Calculated properties

We ran DFT (PBEsol) on a phosphorus substitutional on silicon (PSi) (site 5 of 9) in orthorhombic Ge₅Si₉ (#44) (5.56% P) and found that its calculated gap between filled and empty levels is 0.000 eV.